Compound; Space group; Case; Method; Remark; Result
Mg2Se7Zn5; R3m, #160; -; r²SCAN; -; CBM effective mass 0.15 m_e
Si7Ge5P16; P1; -; GGA-PBEsol; doubtful; static dielectric constant ε0 20.9
normal spinel Zn2SnO4; Fd-3m; on the lattice of Zn2PbO4; r²SCAN; -; "mean nearest-neighbor separation 2.042 Å; average of the 4 shortest interatomic distances from the Sn site 2.001 Å"
MgSSe2Zn2; I-4m2, #119; -; PET-OMAD-S (machine-learned potential); -; "lowest zone-centre optic mode frequency (negative when imaginary) 60.17 cm⁻¹; average κL at room temperature 11.54 W m⁻¹ K⁻¹; lattice thermal conductivity κ⊥ (normal to c) at room temperature 13.21 W m⁻¹ K⁻¹; orientation-averaged phonon thermal conductivity at room temperature for isotopically pure material 12.03 W m⁻¹ K⁻¹"
CaMg2Se3; Immm, #71; -; GGA-PBEsol; -; formation energy -1.50 eV atom⁻¹
In2O6TiZn; R3, #146; -; r2SCAN+D3(BJ); -; volume per atom 11.4 Å3/atom
In2LuSc; P4/mmm, #123; -; GAM; -; average DOS within approximately ±0.4 eV of the Fermi level 0.853 states/eV per atom
CMgScSnTi; Pmmm, #47; -; r²SCAN; -; average DOS within approximately ±0.2 eV of the Fermi level 0.552 states/eV per atom
In3NaP2S2; P-4m2, #115; -; PET-OMAD-S (machine-learned potential); -; volume per atom 26.1 Å3/atom
double perovskite La2LiNbO6; -; +4.5% shear strain between [001] and [010]; PET-OMAD-S+D3(BJ) (machine-learned potential); -; "total energy per atom referenced to zero strain 4.907 meV atom⁻¹; shearing stress 2.708 GPa"
BaCaO2; P63/mmc; -; HSE; -; calculated band gap Eg 4.28 eV
NaLaTiO4; P4/nmm; -; MACE-MPA-0 (machine-learned potential); -; volume per atom 13.5 Å3/atom
Cd4S2SeTe; Amm2, #38; -; GGA-PBEsol; doubtful: the gap is so narrow that the bands may be inverted; CBM effective mass 0.06 m_e
HfNi2Si2; I4/mmm, #139; -; BLYP; -; calculated band gap Eg 0.00 eV
HgNa2Se2; I4/mmm, #139; -; r²SCAN; -; volume per atom 29.5 Å3/atom
AgAu2Ga; R-3m, #166; -; HSE; -; volume per atom 17.4 Å3/atom
SrTe2; C2/c; -; PET-MAD-S 1.6 (machine-learned potential); -; "average κL at room temperature 1.115 W m⁻¹ K⁻¹; orientation-averaged phonon thermal conductivity at room temperature for isotopically pure material 1.119 W m⁻¹ K⁻¹"
Mg2Cd2ZnTe5; Imm2; -; HSE; -; calculated Eg (direct) 2.207 eV
AlOSr3; Pm-3m, #221; -; optB88-vdW; -; formation energy -1.35 eV atom⁻¹
zinc tin antimonide; I-42d, #122; -3% uniaxial strain along [110], other dimensions held; GGA-PBEsol; -; lowest zone-centre optic mode frequency (negative when imaginary) 39.15 cm⁻¹
Au2CaPt; P4/mmm, #123; -; r²SCAN; -; "average DOS within approximately ±0.2 eV of the Fermi level 0.165 states/eV per atom; ⟨vF⟩ 9.059 10⁵ m/s; intraband plasma frequency ωp (isotropic average) 4.828 eV; basal-plane Drude plasma energy ħω_p 5.126 eV; intraband plasma frequency ωp (E ∥ c) 4.169 eV; (ρλ)_avg over directions 22.01 10⁻¹⁶ Ω m²"
Pd2Si; Fm-3m; -; rev-vdW-DF2; -; "average DOS within approximately ±0.2 eV of the Fermi level 0.597 states/eV per atom; ⟨vF⟩ 5.493 10⁵ m/s"
Ag2FeS4V; Amm2, #38; -; HSE; not the ground state; volume per atom 21.8 Å3/atom
MgHg2ZnTe4; R3m; -; LDA; -; formation energy -0.36 eV atom⁻¹
CdHgNiRh; F-43m, #216; -; HISS; -; calculated band gap Eg 0.00 eV
Ge2Hf3Ti; Fmm2, #42; -; HSE; -; formation energy -0.69 eV atom⁻¹
ThCr2Si2-type SrCo2Si2; I4/mmm; -; r²SCAN; without LO-TO splitting; top zone-centre optical mode 401 cm⁻¹
KO2RbZn; I4mm, #107; -; GGA-PBEsol; -; "hole eff. mass (directional harmonic avg.) 2.137 m_e; polycrystalline shear modulus in the Voigt-Reuss-Hill approximation 13.19 GPa; Hill Young's modulus EH 34.58 GPa; stiffness matrix element C11 40.87 GPa; stiffness matrix element C12 17.42 GPa"
Ir3Zn; P4/mmm, #123; -; GGA-PBEsol; -; lowest zone-centre optic mode frequency (negative when imaginary) 104.8 cm⁻¹
F5In4Li; I4/m, #87; -; r2SCAN+rVV10; -; volume per atom 16.2 Å3/atom
Au2NiZn; P4/mmm, #123; -; PET-OMAD-S (machine-learned potential); -; "polycrystalline shear modulus in the Voigt-Reuss-Hill approximation 49.99 GPa; Hill Young's modulus EH 135.8 GPa; stiffness matrix element C11 217.5 GPa; stiffness matrix element C12 128.7 GPa; stiffness matrix element C13 139.1 GPa; stiffness matrix element C33 188.4 GPa"
GaZr3; Pmmn, #59; on the lattice of Ti3Ga; HSE; -; average DOS within approximately ±0.2 eV of the Fermi level 0.678 states/eV per atom